First-principles data

Calculations on H<sub>2</sub>O<sub>2</sub>/NH<sub>3</sub>-mediated oxidation of the Si-Si bond of SiH(OSiH<sub>3</sub>)<sub>2</sub>-SiH<sub>3</sub> (cluster model for native silicon oxide) in water (3 further explicit waters, etchant at 1 mol/L, its parts already together, multistep oxidation) with PBE0-D3(BJ)/SMD//B3LYP-D4 (remark: this method missed its lab check) yield a Gibbs energy of the reactant complex relative to the separated reactants (25 °C) of 31.7 kJ/mol, a Gibbs energy of the intermediate relative to the separated reactants (adduct, 25 °C) of 24.2 kJ/mol, a Gibbs energy of the second transition state relative to the separated reactants (Si-O forms, Si-Si breaks, O-O breaks and H transfer, 25 °C) of 46.8 kJ/mol and a Gibbs energy of the product complex relative to the separated reactants (25 °C) of -505.5 kJ/mol.

With LC-ωPBE-D3(BJ)/SMD//B3LYP-D4, we obtain for the HF-assisted oxidation by H<sub>2</sub>O<sub>2</sub> in water of the Si-Ge bond in a Si(GeH<sub>3</sub>)<sub>2</sub>(OH)-GeH<sub>3</sub> cluster representing SiGe (3 further explicit waters, etchant at 1 mol/L, its parts already together, multistep oxidation) (remark: this method missed its lab check) a Gibbs energy of the reactant complex relative to the separated reactants (25 °C) of 17.8 kJ/mol, a Gibbs energy of the first transition state relative to the separated reactants (Si-O forms and 2 H transfers, 25 °C) of 74.8 kJ/mol, a Gibbs energy of the intermediate relative to the separated reactants (adduct, 25 °C) of 40.9 kJ/mol and a Gibbs energy of the product complex relative to the separated reactants (25 °C) of -433.7 kJ/mol.

Calculations on peracetic acid oxidation of the Ge–Ge bond of the Ge model cluster Ge(OH)<sub>2</sub>F–GeH<sub>3</sub> in water (3 further explicit waters, etchant at 1 mol/L, multistep oxidation) with LC-ωPBE-D3(BJ)/SMD//B3LYP-D4 (remark: this method missed its lab check) yield a Gibbs energy of the reactant complex relative to the separated reactants (25 °C) of 17.7 kJ/mol, a Gibbs energy of the first transition state relative to the separated reactants (Ge-O forms and 2 H transfers, 25 °C) of 62.9 kJ/mol, a Gibbs energy of the first intermediate relative to the separated reactants (adduct, 25 °C) of 37.3 kJ/mol, a Gibbs energy of the second transition state relative to the separated reactants (Ge-O forms, 25 °C) of 61.8 kJ/mol, a Gibbs energy of the second intermediate relative to the separated reactants (adduct, 25 °C) of 53.2 kJ/mol and a Gibbs energy of the third transition state relative to the separated reactants (Ge-O forms, Ge-Ge breaks and O-O breaks, 25 °C) of 133.0 kJ/mol.

With ωB97M-V/SMD//B3LYP-D4, we obtain for the aqueous cleavage of the Ti-O bond of Ti(OH)3-OTi(OH)3 (a cluster model of TiO2) by acid hydrolysis with H3O⁺ (1 further explicit water, etchant at 1 mol/L, hydrolysis) (remark: this method missed its lab check; includes the metal's uptake of water; the metal may hold too few waters; with so few waters the separated reactants lie too high, so the etchant seems too reactive; forms with a further bridge, which can be much lower, were left out) a Gibbs energy of the reactant complex relative to the separated reactants (25 °C) of -29.2 kJ/mol, a Gibbs energy of the transition state relative to the separated reactants (Ti-O breaks, 25 °C) of 22.5 kJ/mol and a Gibbs energy of the product complex relative to the separated reactants (25 °C) of 14.0 kJ/mol.

Calculations on H<sub>3</sub>PO<sub>4</sub>-induced splitting of Si(OH)<sub>3</sub>-OSi(OH)<sub>3</sub> (SiO<sub>2</sub> model cluster) at its Si–O bond under aqueous conditions (2 further explicit waters, etchant at 1 mol/L, associative path) with ωB97M-V/SMD//B3LYP-D4 (remark: this method missed its lab check) yield a Gibbs energy of the reactant complex relative to the separated reactants (25 °C) of 2.3 kJ/mol, a Gibbs energy of the first transition state relative to the separated reactants (Si-O forms, 25 °C) of 40.6 kJ/mol, a Gibbs energy of the first intermediate relative to the separated reactants (adduct, 25 °C) of 39.9 kJ/mol, a Gibbs energy of the second transition state relative to the separated reactants (H transfer, 25 °C) of 61.1 kJ/mol, a Gibbs energy of the second intermediate relative to the separated reactants (adduct, 25 °C) of 51.9 kJ/mol and a Gibbs energy of the third transition state relative to the separated reactants (Si-O breaks, 25 °C) of 68.6 kJ/mol.

Calculations on the aqueous cleavage of the Si-B bond of SiH2(OH)-BH3⁻ (a cluster model of boron-doped silicon) by HF with H3O⁺ (3 further explicit waters, etchant at 1 mol/L, its parts already together, direct path with no adduct) with PBE0-D3(BJ)/SMD//B3LYP-D4 (remark: this method missed its lab check) yield a Gibbs energy of the reactant complex relative to the separated reactants (25 °C) of 3.4 kJ/mol, a Gibbs energy of the first transition state relative to the separated reactants (H transfer, 25 °C) of 57.5 kJ/mol, a Gibbs energy of the intermediate relative to the separated reactants (with the bond whole, 25 °C) of -10.0 kJ/mol, a Gibbs energy of the second transition state relative to the separated reactants (Si-F forms, Si-B breaks and 2 H transfers, 25 °C) of 5.6 kJ/mol and a Gibbs energy of the product complex relative to the separated reactants (25 °C) of -87.9 kJ/mol.

With LC-ωPBE-D3(BJ)/SMD//B3LYP-D4, we obtain for the aqueous cleavage of the Hf-O bond of Hf(OH)3-OHf(OH)3 (a cluster model of HfO2) by OH⁻ (4 further explicit waters, etchant at 1 mol/L, hydrolysis) (remark: this method missed its lab check; includes the metal's uptake of water; the metal may hold too few waters; forms with a further bridge, which can be much lower, were left out) a Gibbs energy of the reactant complex relative to the separated reactants (25 °C) of -152.2 kJ/mol, a Gibbs energy of the transition state relative to the separated reactants (Hf-O breaks, 25 °C) of -93.7 kJ/mol and a Gibbs energy of the product complex relative to the separated reactants (25 °C) of -131.9 kJ/mol.

Calculations on the aqueous cleavage of the Ge-Si bond of GeH2-Si on an edge of a ten-atom cage cut from silicon and capped with H, as on a (100) face, with Si elsewhere (a cluster model of SiGe) by water (3 further explicit waters, in pure water, direct path with no adduct) with ωB97M-V/SMD//B3LYP-D4 (remark: this method missed its lab check) yield a Gibbs energy of the reactant complex relative to the separated reactants (25 °C) of 17.6 kJ/mol, a Gibbs energy of the intermediate relative to the separated reactants (with the bond broken and a new group on the center, 25 °C) of 161.8 kJ/mol and a Gibbs energy of the product complex relative to the separated reactants (25 °C) of 46.0 kJ/mol.

With ωB97M-V/C-PCM//B3LYP-D4, we obtain for the aqueous cleavage of the Ge-Ge bond of Ge(OGeH3)3-GeH3 (a cluster model of germanium under its native oxide) by F⁻ (3 further explicit waters, etchant at 1 mol/L, associative path) (remark: this method missed its lab check) a Gibbs energy of the reactant complex relative to the separated reactants (25 °C) of 38.9 kJ/mol, a Gibbs energy of the first transition state relative to the separated reactants (Ge-F forms, 25 °C) of 47.1 kJ/mol, a Gibbs energy of the first intermediate relative to the separated reactants (adduct, 25 °C) of 26.9 kJ/mol, a Gibbs energy of the second intermediate relative to the separated reactants (with the bond broken and a new group on the center, 25 °C) of 120.4 kJ/mol, a Gibbs energy of the third intermediate relative to the separated reactants (with the bond broken and a new group on the center, 25 °C) of 95.8 kJ/mol and a Gibbs energy of the fourth transition state relative to the separated reactants (H transfer, 25 °C) of 104.9 kJ/mol.

Calculations on the cleavage of the Zr-O bond in ZrF<sub>3</sub>-OSi(OH)<sub>3</sub> (a model cluster for Zr silicate) by aqueous H<sub>3</sub>PO<sub>4</sub> (3 further explicit waters, etchant at 1 mol/L, a path on which the metal first binds the new group) with ωB97M-V/SMD//B3LYP-D4 (remark: this method missed its lab check; includes the metal's uptake of water; the metal may hold too few waters; forms with a further bridge, which can be much lower, were left out) yield a Gibbs energy of the reactant complex relative to the separated reactants (25 °C) of -69.2 kJ/mol, a Gibbs energy of the first transition state relative to the separated reactants (Zr-O forms, 25 °C) of -43.3 kJ/mol, a Gibbs energy of the first intermediate relative to the separated reactants (with the bond whole and a new group other than water on the metal, 25 °C) of -88.0 kJ/mol, a Gibbs energy of the second transition state relative to the separated reactants (H transfer, 25 °C) of -76.0 kJ/mol, a Gibbs energy of the second intermediate relative to the separated reactants (with the bond whole and a new group other than water on the metal, 25 °C) of -78.1 kJ/mol and a Gibbs energy of the third transition state relative to the separated reactants (Zr-O breaks, 25 °C) of -61.5 kJ/mol.

Calculations on the aqueous cleavage of the Mo-O bond of MoO2(OH)-OMoO2OH (a cluster model of MoO3) by acid hydrolysis with H3O⁺ (no further explicit waters, etchant at 1 mol/L, hydrolysis) with PBE0-D3(BJ)/SMD//B3LYP-D4 (remark: this method missed its lab check; includes the metal's uptake of water; the metal may hold too few waters; with so few waters the separated reactants lie too high, so the etchant seems too reactive; forms with a further bridge, which can be much lower, were left out) yield a Gibbs energy of the reactant complex relative to the separated reactants (25 °C) of -7.6 kJ/mol and a Gibbs energy of the product complex relative to the separated reactants (25 °C) of 40.1 kJ/mol.

Calculations on Si–C bond cleavage in the SiC or SiCO cluster model Si(OH)F<sub>2</sub>-CH<sub>2</sub>SiH<sub>3</sub> by NH<sub>2</sub>O⁻ in aqueous solution (3 further explicit waters, etchant at 1 mol/L, associative path) with r²SCAN-D4/SMD//B3LYP-D4 (remark: this method missed its lab check) yield a Gibbs energy of the reactant complex relative to the separated reactants (25 °C) of -36.9 kJ/mol, a Gibbs energy of the first transition state relative to the separated reactants (2 Si-O bonds form and H transfer, 25 °C) of 60.3 kJ/mol, a Gibbs energy of the intermediate relative to the separated reactants (adduct, 25 °C) of 10.8 kJ/mol, a Gibbs energy of the second transition state relative to the separated reactants (Si-C breaks and H transfer, 25 °C) of 65.0 kJ/mol and a Gibbs energy of the product complex relative to the separated reactants (25 °C) of -121.0 kJ/mol.

Calculations on Si-H oxidation in SiH<sub>2</sub>(SiH<sub>3</sub>)-H by ethaneperoxoic acid with HF in water (Si cluster model) (3 further explicit waters, etchant at 1 mol/L, its parts already together, one-step oxidation) with PBE0-D3(BJ)/SMD//B3LYP-D4 (remark: this method missed its lab check) yield a Gibbs energy of the reactant complex relative to the separated reactants (25 °C) of 27.1 kJ/mol, a Gibbs energy of the transition state relative to the separated reactants (Si-O forms, H-O forms, Si-H breaks, O-O breaks and H transfer, 25 °C) of 124.2 kJ/mol and a Gibbs energy of the product complex relative to the separated reactants (25 °C) of -392.5 kJ/mol.

With ωB97M-V/SMD//B3LYP-D4, we obtain for the aqueous cleavage of the Y-O bond of YF2(H2O)-OY(OH)2(H2O) (a cluster model of Y2O3) by H2O2 (keeping its O-O bond) (3 further explicit waters, etchant at 1 mol/L, a path on which the metal first binds the new group) (remark: this method missed its lab check; includes the metal's uptake of water; the metal may hold too few waters; forms with a further bridge, which can be much lower, were left out) a Gibbs energy of the reactant complex relative to the separated reactants (25 °C) of -79.7 kJ/mol, a Gibbs energy of the first transition state relative to the separated reactants (Y-O forms, 25 °C) of -72.2 kJ/mol, a Gibbs energy of the first intermediate relative to the separated reactants (with the bond whole and a new group other than water on the metal, 25 °C) of -83.2 kJ/mol, a Gibbs energy of the second intermediate relative to the separated reactants (with the bond whole and a new group other than water on the metal, 25 °C) of -95.1 kJ/mol, a Gibbs energy of the third intermediate relative to the separated reactants (with the bond whole and a new group other than water on the metal, 25 °C) of -97.8 kJ/mol and a Gibbs energy of the fourth transition state relative to the separated reactants (Y-O breaks, 25 °C) of -54.0 kJ/mol.

Calculations on the aqueous cleavage of the Si-N bond of Si(OSiH3)(NH2)2-NHSiH3 (a cluster model of silicon oxynitride) by HO2⁻ (keeping its O-O bond) (3 further explicit waters, etchant at 1 mol/L, associative path) with ωB97M-V/SMD//B3LYP-D4 (remark: this method missed its lab check) yield a Gibbs energy of the reactant complex relative to the separated reactants (25 °C) of 13.3 kJ/mol, a Gibbs energy of the first transition state relative to the separated reactants (Si-O forms, 25 °C) of 36.2 kJ/mol, a Gibbs energy of the first intermediate relative to the separated reactants (adduct, 25 °C) of 8.2 kJ/mol, a Gibbs energy of the second intermediate relative to the separated reactants (adduct, 25 °C) of 43.2 kJ/mol, a Gibbs energy of the third transition state relative to the separated reactants (Si-N breaks, 25 °C) of 45.1 kJ/mol and a Gibbs energy of the product complex relative to the separated reactants (25 °C) of -7.4 kJ/mol.

With ωB97M-V/C-PCM//B3LYP-D4, we obtain for the rupture of the Si–N bond of Si(NH<sub>2</sub>)F<sub>2</sub>-N(SiH<sub>3</sub>)<sub>2</sub> (a molecular model of silicon nitride) by the OH⁻ anion together with the N(CH<sub>3</sub>)<sub>4</sub>⁺ cation in water (3 further explicit waters, etchant at 1 mol/L, its parts already together, associative path) (remark: this method missed its lab check) a Gibbs energy of the reactant complex relative to the separated reactants (25 °C) of 24.9 kJ/mol, a Gibbs energy of the first transition state relative to the separated reactants (Si-O forms and H transfer, 25 °C) of 34.4 kJ/mol, a Gibbs energy of the first intermediate relative to the separated reactants (adduct, 25 °C) of -67.8 kJ/mol, a Gibbs energy of the second transition state relative to the separated reactants (Si-O forms and 2 H transfers, 25 °C) of 8.7 kJ/mol, a Gibbs energy of the second intermediate relative to the separated reactants (adduct, 25 °C) of -67.0 kJ/mol and a Gibbs energy of the third intermediate relative to the separated reactants (adduct, 25 °C) of -5.7 kJ/mol.

With LC-ωPBE-D3(BJ)/SMD//B3LYP-D4, we obtain for Si–N bond cleavage in Si(CH<sub>3</sub>)(NH<sub>2</sub>)<sub>2</sub>-NHSiH<sub>3</sub> (SiCN cluster model) by two HF molecules in aqueous solution (3 further explicit waters, etchant at 1 mol/L, its parts already together, associative path) (remark: this method missed its lab check) a Gibbs energy of the reactant complex relative to the separated reactants (25 °C) of -9.6 kJ/mol, a Gibbs energy of the first intermediate relative to the separated reactants (adduct, 25 °C) of -37.8 kJ/mol, a Gibbs energy of the second intermediate relative to the separated reactants (adduct, 25 °C) of -72.6 kJ/mol, a Gibbs energy of the third transition state relative to the separated reactants (Si-F forms, 25 °C) of -50.9 kJ/mol, a Gibbs energy of the third intermediate relative to the separated reactants (adduct, 25 °C) of -83.5 kJ/mol and a Gibbs energy of the fourth transition state relative to the separated reactants (H transfer, 25 °C) of -55.4 kJ/mol.

Calculations on the solution-phase Si-Si bond oxidation of Si(SiH<sub>3</sub>)F<sub>2</sub>-SiH<sub>3</sub> (Si cluster model, oxidizer: H<sub>2</sub>O<sub>2</sub>, solvent: water) (no further explicit waters, etchant at 1 mol/L, one-step oxidation) with DLPNO-CCSD(T)/CBS//B3LYP-D4 plus ωB97M-V/SMD solvation (remark: this method missed its lab check) yield a Gibbs energy of the reactant complex relative to the separated reactants (25 °C) of 26.3 kJ/mol and a Gibbs energy of the product complex relative to the separated reactants (25 °C) of -544.0 kJ/mol.

With DLPNO-CCSD(T)/CBS//B3LYP-D4 plus ωB97M-V/SMD solvation, we obtain for the aqueous oxidation of the Si-Si bond of SiH(SiH3)(OH)-SiH3 (a cluster model of silicon) by H2O2 with F⁻ (3 further explicit waters, etchant at 1 mol/L, its parts already together, multistep oxidation) (remark: this method missed its lab check) a Gibbs energy of the reactant complex relative to the separated reactants (25 °C) of 9.2 kJ/mol, a Gibbs energy of the first transition state relative to the separated reactants (Si-O forms and H transfer, 25 °C) of 61.9 kJ/mol, a Gibbs energy of the intermediate relative to the separated reactants (adduct, 25 °C) of 44.6 kJ/mol, a Gibbs energy of the second transition state relative to the separated reactants (Si-O forms, Si-Si breaks, O-O breaks and H transfer, 25 °C) of 62.4 kJ/mol and a Gibbs energy of the product complex relative to the separated reactants (25 °C) of -519.2 kJ/mol.

Calculations on hydrolytic cleavage of the silicon–oxygen bond of the SiO<sub>2</sub> model compound Si(OSiH<sub>3</sub>)(OH)<sub>2</sub>-OSiH<sub>3</sub> by H<sub>3</sub>O⁺ in aqueous acid (no further explicit waters, etchant at 1 mol/L, associative path) with r²SCAN-D4/SMD//B3LYP-D4 (remark: this method missed its lab check; with so few waters the separated reactants lie too high, so the etchant seems too reactive) yield a Gibbs energy of the reactant complex relative to the separated reactants (25 °C) of -4.5 kJ/mol, a Gibbs energy of the first transition state relative to the separated reactants (Si-O forms, 25 °C) of 79.4 kJ/mol, a Gibbs energy of the intermediate relative to the separated reactants (adduct, 25 °C) of 55.9 kJ/mol, a Gibbs energy of the second transition state relative to the separated reactants (Si-O breaks, 25 °C) of 67.4 kJ/mol and a Gibbs energy of the product complex relative to the separated reactants (25 °C) of 34.8 kJ/mol.

With ωB97M-V/SMD//B3LYP-D4, we obtain for the scission of the B–O bond in the borosilicate glass model cluster B(OH)<sub>2</sub>-OSi(OH)<sub>3</sub> by aqueous HF<sub>2</sub>⁻ (6 further explicit waters, etchant at 1 mol/L, associative path) (remark: this method missed its lab check) a Gibbs energy of the reactant complex relative to the separated reactants (25 °C) of 5.6 kJ/mol, a Gibbs energy of the first transition state relative to the separated reactants (B-F forms, 25 °C) of 33.5 kJ/mol, a Gibbs energy of the first intermediate relative to the separated reactants (adduct, 25 °C) of 7.8 kJ/mol, a Gibbs energy of the second intermediate relative to the separated reactants (adduct, 25 °C) of 19.7 kJ/mol, a Gibbs energy of the third transition state relative to the separated reactants (B-O breaks, 25 °C) of 30.4 kJ/mol and a Gibbs energy of the product complex relative to the separated reactants (25 °C) of 11.6 kJ/mol.

With ωB97M-V/C-PCM//B3LYP-D4, we obtain for H<sub>2</sub>SO<sub>4</sub>-induced splitting of WO<sub>2</sub>(OH)-OWO<sub>2</sub>OH (WO<sub>3</sub> model cluster) at its W–O bond under aqueous conditions (3 further explicit waters, etchant at 1 mol/L, its parts already together, a path on which the metal first binds the new group) (remark: this method missed its lab check; includes the metal's uptake of water; the metal may hold too few waters; forms with a further bridge, which can be much lower, were left out) a Gibbs energy of the reactant complex relative to the separated reactants (25 °C) of -55.1 kJ/mol, a Gibbs energy of the first transition state relative to the separated reactants (W-O forms, 25 °C) of -65.1 kJ/mol, a Gibbs energy of the first intermediate relative to the separated reactants (with the bond whole and a new group other than water on the metal, 25 °C) of -67.9 kJ/mol, a Gibbs energy of the second transition state relative to the separated reactants (W-O forms, 25 °C) of -63.2 kJ/mol, a Gibbs energy of the second intermediate relative to the separated reactants (with the bond whole and a new group other than water on the metal, 25 °C) of -87.2 kJ/mol and a Gibbs energy of the third transition state relative to the separated reactants (W-O breaks, 25 °C) of -54.8 kJ/mol.

With r²SCAN-D4/SMD//B3LYP-D4, we obtain for the aqueous cleavage of the Ge-Si bond of Ge(OH)-Si at a corner of a ten-atom cage cut from silicon and capped with H, as on a (111) face, with Si elsewhere (a cluster model of SiGe) by OH⁻ (3 further explicit waters, etchant at 1 mol/L, associative path) (remark: this method missed its lab check) a Gibbs energy of the reactant complex relative to the separated reactants (25 °C) of -2.1 kJ/mol, a Gibbs energy of the first transition state relative to the separated reactants (Ge-O forms, 25 °C) of 57.8 kJ/mol, a Gibbs energy of the first intermediate relative to the separated reactants (adduct, 25 °C) of 52.4 kJ/mol, a Gibbs energy of the second intermediate relative to the separated reactants (with the bond broken and a new group on the center, 25 °C) of 67.6 kJ/mol, a Gibbs energy of the third transition state relative to the separated reactants (H transfer, 25 °C) of 80.7 kJ/mol and a Gibbs energy of the product complex relative to the separated reactants (25 °C) of 9.1 kJ/mol.

Calculations on hydrolytic cleavage of the aluminum–nitrogen bond of the AlN model compound Al(OH)<sub>2</sub>(H<sub>2</sub>O)-NH<sub>2</sub> by H<sub>3</sub>O⁺ in aqueous acid (3 further explicit waters, etchant at 1 mol/L, hydrolysis) with ωB97M-V/SMD//B3LYP-D4 (remark: this method missed its lab check; includes the metal's uptake of water; the metal may hold too few waters) yield a Gibbs energy of the reactant complex relative to the separated reactants (25 °C) of -6.7 kJ/mol, a Gibbs energy of the transition state relative to the separated reactants (Al-N breaks and H transfer, 25 °C) of 31.7 kJ/mol and a Gibbs energy of the product complex relative to the separated reactants (25 °C) of -24.8 kJ/mol.

Calculations on the aqueous cleavage of the Al-O bond of Al(OH)2(H2O)-OSi(OH)3 (a cluster model of a silicate of Al) by HCl (3 further explicit waters, etchant at 1 mol/L, its parts already together, a path on which the metal first binds the new group) with LC-ωPBE-D3(BJ)/SMD//B3LYP-D4 (remark: this method missed its lab check; includes the metal's uptake of water; the metal may hold too few waters; forms with a further bridge, which can be much lower, were left out) yield a Gibbs energy of the reactant complex relative to the separated reactants (25 °C) of -43.1 kJ/mol.

Calculations on the aqueous oxidation of the Ge-H bond of GeH2(GeH3)-H (a cluster model of germanium) by H2SO5 (3 further explicit waters, etchant at 1 mol/L, its parts already together, one-step oxidation) with ωB97M-V/SMD//B3LYP-D4 (remark: this method missed its lab check) yield a Gibbs energy of the reactant complex relative to the separated reactants (25 °C) of 28.4 kJ/mol and a Gibbs energy of the product complex relative to the separated reactants (25 °C) of -367.5 kJ/mol.

Calculations on the aqueous cleavage of the Si-N bond of Si(OH)3-NHSi(NH2)3 (a cluster model of silicon nitride) by F⁻ (3 further explicit waters, etchant at 1 mol/L, associative path) with PBE0-D3(BJ)/SMD//B3LYP-D4 (remark: this method missed its lab check) yield a Gibbs energy of the reactant complex relative to the separated reactants (25 °C) of 11.4 kJ/mol, a Gibbs energy of the first transition state relative to the separated reactants (Si-F forms, 25 °C) of 49.7 kJ/mol, a Gibbs energy of the first intermediate relative to the separated reactants (adduct, 25 °C) of 41.3 kJ/mol, a Gibbs energy of the second transition state relative to the separated reactants (2 H transfers, 25 °C) of 70.6 kJ/mol, a Gibbs energy of the second intermediate relative to the separated reactants (adduct, 25 °C) of 50.9 kJ/mol and a Gibbs energy of the third transition state relative to the separated reactants (Si-N breaks, 25 °C) of 58.7 kJ/mol.

With LC-ωPBE-D3(BJ)/SMD//B3LYP-D4, we obtain for the aqueous cleavage of the Si-O bond of SiF-O at a bridgehead of the cage Si(OSiH2O)3SiH (a cluster model of SiO2) by H3PO4 (3 further explicit waters, etchant at 1 mol/L, associative path) (remark: this method missed its lab check) a Gibbs energy of the reactant complex relative to the separated reactants (25 °C) of 31.0 kJ/mol, a Gibbs energy of the first transition state relative to the separated reactants (Si-O forms, 25 °C) of 58.7 kJ/mol, a Gibbs energy of the intermediate relative to the separated reactants (adduct, 25 °C) of 45.1 kJ/mol, a Gibbs energy of the second transition state relative to the separated reactants (Si-O breaks and H transfer, 25 °C) of 55.1 kJ/mol and a Gibbs energy of the product complex relative to the separated reactants (25 °C) of 14.4 kJ/mol.

Calculations on hydrolytic Si–O bond cleavage in the aluminum silicate cluster Si(OH)<sub>3</sub>-OAl(OH)<sub>2</sub>(H<sub>2</sub>O) with aqueous H<sub>3</sub>O⁺ as the acid (3 further explicit waters, etchant at 1 mol/L, associative path) with PBE0-D3(BJ)/SMD//B3LYP-D4 (remark: this method missed its lab check; includes the metal's uptake of water; the metal may hold too few waters; forms with a further bridge, which can be much lower, were left out) yield a Gibbs energy of the reactant complex relative to the separated reactants (25 °C) of -18.3 kJ/mol, a Gibbs energy of the first intermediate relative to the separated reactants (adduct, 25 °C) of 40.0 kJ/mol, a Gibbs energy of the second transition state relative to the separated reactants (H transfer, 25 °C) of 52.3 kJ/mol, a Gibbs energy of the second intermediate relative to the separated reactants (adduct, 25 °C) of 28.6 kJ/mol and a Gibbs energy of the third transition state relative to the separated reactants (Si-O breaks, 25 °C) of 49.8 kJ/mol.

Calculations on Si–H bond cleavage in the silicon cluster model Si(SiH<sub>3</sub>)<sub>3</sub>-H by HF<sub>2</sub>⁻ in aqueous solution (2 further explicit waters, etchant at 1 mol/L, associative path) with ωB97M-V/C-PCM//B3LYP-D4 (remark: this method missed its lab check) yield a Gibbs energy of the reactant complex relative to the separated reactants (25 °C) of 37.3 kJ/mol, a Gibbs energy of the first transition state relative to the separated reactants (Si-F forms, 25 °C) of 73.7 kJ/mol, a Gibbs energy of the intermediate relative to the separated reactants (adduct, 25 °C) of 64.4 kJ/mol and a Gibbs energy of the product complex relative to the separated reactants (25 °C) of -32.4 kJ/mol.

Calculations on F⁻-induced Si–O bond scission in the SiO<sub>2</sub> model cluster Si(OSiH<sub>3</sub>)F<sub>2</sub>-OSiH<sub>3</sub> in water (6 further explicit waters, etchant at 1 mol/L, associative path) with PBE0-D3(BJ)/SMD//B3LYP-D4 (remark: this method missed its lab check) yield a Gibbs energy of the reactant complex relative to the separated reactants (25 °C) of 21.6 kJ/mol, a Gibbs energy of the first intermediate relative to the separated reactants (adduct, 25 °C) of -9.2 kJ/mol, a Gibbs energy of the second transition state relative to the separated reactants (Si-O forms, 25 °C) of 21.6 kJ/mol, a Gibbs energy of the second intermediate relative to the separated reactants (adduct, 25 °C) of 10.2 kJ/mol, a Gibbs energy of the third transition state relative to the separated reactants (2 H transfers, 25 °C) of 32.1 kJ/mol and a Gibbs energy of the third intermediate relative to the separated reactants (adduct, 25 °C) of 24.8 kJ/mol.

Calculations on the aqueous cleavage of the Sc-N bond of Sc(OH)F(H2O)-NHSc(OH)2(H2O) (a cluster model of ScN) by HF (3 further explicit waters, etchant at 1 mol/L, a path on which the metal first binds the new group) with r²SCAN-D4/SMD//B3LYP-D4 (remark: this method missed its lab check; includes the metal's uptake of water; the metal may hold too few waters; forms with a further bridge, which can be much lower, were left out) yield a Gibbs energy of the reactant complex relative to the separated reactants (25 °C) of -99.0 kJ/mol, a Gibbs energy of the first transition state relative to the separated reactants (Sc-F forms, 25 °C) of -74.7 kJ/mol, a Gibbs energy of the intermediate relative to the separated reactants (with the bond whole and a new group other than water on the metal, 25 °C) of -124.1 kJ/mol, a Gibbs energy of the second transition state relative to the separated reactants (Sc-N breaks and H transfer, 25 °C) of -85.0 kJ/mol and a Gibbs energy of the product complex relative to the separated reactants (25 °C) of -187.8 kJ/mol.